DFT results

amorphous In-Ga oxide (In:Ga = 1:1), O atom (bonded to 2 In and 1 Ga; 3.65 Å from the defect) at an O vacancy holding two H (charge +2; as one H on metal and a hydroxyl; the missing O was bonded to 2 In and 1 Ga; nearest metals Ga at 1.8 Å, In at 2.3 Å, In at 2.9 Å, In at 3.7 Å and Ga at 3.7 Å) by LAK on r²SCAN geometries (remark: such values missed their lab check; a learned potential made the glass) -> quadrupole coupling C_Q of ¹⁷O 4.74 MHz
a-In–Ga–Zn–O with cation ratio In:Ga:Zn = 2:3:1, O atom (bonded to 1 In and 2 Ga; 3.59 Å from the defect) at an O vacancy with one H 2.1 Å away (charge -1; as H on metal; the missing O was bonded to 1 In and 2 Ga; the metals nearest to the vacant site are Ga at 1.6 Å, Ga at 1.6 Å, In at 2.3 Å, Ga at 3.5 Å and Ga at 3.8 Å) by LAK on r²SCAN geometries (remark: such values missed their lab check; a learned potential made the glass; metals trap two of the electrons, and in HSE06 such forms are almost never as stable as charge +1) -> quadrupole coupling C_Q of ¹⁷O 4.57 MHz
a-GaZnO (Ga:Zn = 2:1), O atom (bonded to 2 Ga and 1 Zn; 2.77 Å from the defect) (the lower in coupling of 2 such) at interstitial H (charge -1; as H on metal; nearest metals Ga at 1.6 Å, Ga at 2.7 Å, Zn at 3.0 Å, Zn at 3.0 Å and Ga at 3.1 Å) by r2SCAN (remark: such values missed their lab check; a learned potential made the glass; usually not the lowest form at this charge) -> quadrupole coupling C_Q of ¹⁷O 5.37 MHz, field-gradient asymmetry η 0.65
a-GaZnO (Ga:Zn = 5:1), O atom (bonded to 2 Ga and 1 Zn; 2.92 Å from the defect) at interstitial H (charge +1; as a hydroxyl; nearest metals Ga at 2.4 Å, Ga at 2.4 Å, Ga at 2.5 Å, Ga at 2.9 Å and Zn at 3.1 Å) by LAK on r²SCAN geometries (remark: such values missed their lab check; a learned potential made the glass) -> quadrupole coupling C_Q of ¹⁷O 5.10 MHz
a-In–Ga–Zn–O with cation ratio In:Ga:Zn = 1:3:2, O atom (bonded to 1 Ga and 3 Zn; 3.06 Å from the defect) at an O vacancy holding one H (charge -1; as H on metal; the missing O was bonded to 2 Ga and 1 Zn; nearest metals Ga at 1.5 Å, Ga at 1.6 Å, Zn at 2.0 Å, Ga at 3.5 Å and Zn at 3.5 Å) by HSE06 on r²SCAN geometries (remark: such values missed their lab check; a learned potential made the glass; metals trap two of the electrons, and in HSE06 such forms are almost never as stable as charge +1; the sign means little, as η is near 1) -> quadrupole coupling C_Q of ¹⁷O 2.93 MHz
Ga2O3 with an amorphous structure, O atom (bonded to 3 Ga; 2.75 Å from the defect) at an O vacancy holding two H (charge +2; as one H on metal and a hydroxyl; the missing O was bonded to 3 Ga; nearest metals Ga at 1.8 Å, Ga at 1.9 Å, Ga at 2.3 Å, Ga at 3.0 Å and Ga at 3.7 Å) by r2SCAN (remark: such values missed their lab check; a learned potential made the glass) -> quadrupole coupling C_Q of ¹⁷O 4.86 MHz, field-gradient asymmetry η 0.60
a-InGaO (In:Ga = 1:5), O atom (bonded to 3 Ga; 2.43 Å from the defect) (the higher in coupling of 2 such) at an O vacancy (charge +2; the missing O was bonded to 1 In and 2 Ga; nearest metals Ga at 2.2 Å, Ga at 2.4 Å, Ga at 2.8 Å, Ga at 2.8 Å and In at 2.9 Å) by LAK on r²SCAN geometries (remark: such values missed their lab check; a learned potential made the glass) -> quadrupole coupling C_Q of ¹⁷O 5.66 MHz
a-InZnO (In:Zn = 1:5), O atom (bonded to 1 In and 3 Zn at 1.93 to 2.43 Å), no defects, quench #4 by LAK on r²SCAN geometries (remark: such values missed their lab check; a learned potential made the glass) -> quadrupole coupling C_Q of ¹⁷O 2.45 MHz
In2O3 with an amorphous structure, O atom (bonded to 3 In; 3.45 Å from the defect) at an O vacancy holding two H (charge +2; as one H on metal and a hydroxyl; the missing O was bonded to 3 In; nearest metals In at 2.2 Å, In at 2.3 Å, In at 2.4 Å, In at 3.2 Å and In at 3.2 Å) by HSE06 on r²SCAN geometries (remark: such values missed their lab check; a learned potential made the glass) -> quadrupole coupling C_Q of ¹⁷O 6.44 MHz
a-InZnO (In:Zn = 2:1), O atom (bonded to 2 In and 2 Zn; 2.96 Å from the defect) at interstitial H (charge -1; as a hydroxyl; nearest metals Zn at 2.4 Å, Zn at 2.6 Å, In at 2.7 Å, In at 2.8 Å and In at 2.8 Å) by HSE06 on r²SCAN geometries (remark: such values missed their lab check; a learned potential made the glass; it may ionize in a larger cell; metals trap two of the electrons, and in HSE06 such forms are almost never as stable as charge +1; the sign means little, as η is near 1) -> quadrupole coupling C_Q of ¹⁷O -1.98 MHz
a-In–Ga–Zn–O with cation ratio In:Ga:Zn = 2:1:3, O atom (bonded to 3 In and 1 Zn; 3.17 Å from the defect) at an O vacancy (charge 0; the missing O was bonded to 1 In and 2 Zn; nearest metals Zn at 1.2 Å, In at 1.8 Å, Zn at 2.5 Å, Zn at 3.3 Å and Zn at 3.3 Å) by LAK on r²SCAN geometries (remark: such values missed their lab check; a learned potential made the glass) -> quadrupole coupling C_Q of ¹⁷O -3.48 MHz
amorphous In-Ga-Zn oxide (In:Ga:Zn = 1:4:1), O atom (bonded to 1 In and 2 Ga at 1.83 to 2.25 Å), defect-free, quenched sample 4 by LAK on r²SCAN geometries (remark: such values missed their lab check; a learned potential made the glass) -> quadrupole coupling C_Q of ¹⁷O 3.83 MHz
a-InGaO (In:Ga = 1:2), O atom (bonded to 2 In and 1 Ga; 2.79 Å from the defect) at interstitial H (charge -1; as H on metal; nearest metals Ga at 1.6 Å, In at 1.9 Å, Ga at 2.9 Å, Ga at 3.3 Å and In at 3.6 Å) by HSE06 on r²SCAN geometries (remark: such values missed their lab check; a learned potential made the glass; usually not the lowest form at this charge) -> quadrupole coupling C_Q of ¹⁷O 6.36 MHz
a-In–Ga–Zn–O with cation ratio In:Ga:Zn = 3:1:1, O atom (bonded to 4 In; 3.44 Å from the defect) at an O vacancy holding two H (charge +2; as one H on metal and a hydroxyl; the missing O was bonded to 1 In and 2 Ga; nearest metals Ga at 1.9 Å, Ga at 2.2 Å, In at 2.8 Å, In at 3.4 Å and In at 3.5 Å) by LAK on r²SCAN geometries (remark: such values missed their lab check; a learned potential made the glass) -> quadrupole coupling C_Q of ¹⁷O 1.38 MHz
a-GaZnO (Ga:Zn = 1:2), O atom (bonded to 1 Ga and 3 Zn; 3.79 Å from the defect) at an O vacancy (charge 0; the missing O was bonded to 1 Ga and 3 Zn; nearest metals Zn at 1.4 Å, Zn at 1.8 Å, Zn at 1.8 Å, Ga at 3.2 Å and Zn at 3.2 Å) by LAK on r²SCAN geometries (remark: such values missed their lab check; a learned potential made the glass; includes a lasting rearrangement of the glass) -> quadrupole coupling C_Q of ¹⁷O 3.13 MHz
a-InGaZnO4 cooled at a rate of 3 × 10¹² K/s, O atom (bonded to 1 In, 1 Ga and 2 Zn; 2.83 Å from the defect) at an O vacancy with one H 2.2 Å away (charge -1; as H on metal; the missing O was bonded to 1 In, 1 Ga and 2 Zn; the metals nearest to the vacant site are Ga at 1.7 Å, Zn at 1.8 Å, Zn at 2.3 Å, In at 2.4 Å and Zn at 2.9 Å) by r2SCAN (remark: such values missed their lab check; a learned potential made the glass; metals trap two of the electrons, and in HSE06 such forms are almost never as stable as charge +1; the sign means little, as η is near 1) -> quadrupole coupling C_Q of ¹⁷O -1.39 MHz, field-gradient asymmetry η 0.94